Calculated properties

crystal  space group  case  method  result
tetragonal Co₂ZrSi₂ (001) surface  I4/mmm  outermost layer half a plane of Zr, subsurface Si  r2SCAN  outward displacement of the outermost Zr atoms relative to the slab centre -0.48 angstrom
monoclinic MgGeP₂O₈ (001) surface  C2/m  outermost layer half a plane of Ge, subsurface O  r2SCAN  outward displacement of the outermost Ge atoms relative to the slab centre -0.21 angstrom
orthorhombic CdHgSe₂ (100) surface  Pmn2₁  outermost layer CdHgSe2, subsurface CdHgSe2  r2SCAN+rVV10  outward displacement of the outermost Hg atoms relative to the slab centre -0.49 angstrom; outward displacement of the outermost Cd atoms relative to the slab centre -0.57 angstrom; outward displacement of the outermost Se atoms relative to the slab centre 0.18 angstrom
orthorhombic TlI (001) surface  Cmcm  outermost layer TlI, subsurface TlI  r2SCAN+rVV10  outward displacement of the outermost Tl atoms relative to the slab centre -0.11 angstrom; outward displacement of the outermost I atoms relative to the slab centre -0.01 angstrom
monoclinic Nb₂Mg₃O₈ (110) surface  C2/m  outermost layer half a plane of Mg, subsurface O, O, Mg and Nb  r2SCAN  outward displacement of the outermost Mg atoms relative to the slab centre -0.39 angstrom
BaSrZn2Sn2  P-3m1  (0001) surface, ending in half a plane of Ba over ZnSn  r2SCAN  outward displacement of the outermost Ba atoms relative to the slab centre -0.44 angstrom
cubic Co₅NiS₈ (100) surface  F-43m  outermost layer half a plane of Ni, subsurface 2 S  r2SCAN  outward displacement of the outermost Ni atoms relative to the slab centre -1.90 angstrom
orthorhombic InIr₂Ca₂ (011) surface  Immm  outermost layer half a plane of In, subsurface CaIr  r2SCAN  outward displacement of the outermost In atoms relative to the slab centre -0.06 angstrom
YScIr2  P4/mmm  (001) surface, ending in half a plane of Y over Ir  r2SCAN  outward displacement of the outermost Y atoms relative to the slab centre -0.28 angstrom
cubic Ga₅MgO₈ (110) surface  F-43m  outermost layer half a plane of O, subsurface half a plane of Ga, half a plane of O and MgGa₃O₄  r2SCAN  outward displacement of the outermost O atoms relative to the slab centre -0.04 angstrom
tetragonal Al₂Rh₄NiFe (101) surface  P4/mmm  outermost layer half a plane of FeNi, subsurface 2 Rh  r2SCAN  outward displacement of the outermost Ni atoms relative to the slab centre -0.16 angstrom; outward displacement of the outermost Fe atoms relative to the slab centre -0.16 angstrom
tetragonal AlPt₇Ca₂P₃ (116) surface  I-4m2  outermost layer PtP, subsurface 2 Pt  r2SCAN  outward displacement of the outermost Pt atoms relative to the slab centre 0.07 angstrom; outward displacement of the outermost P atoms relative to the slab centre -0.07 angstrom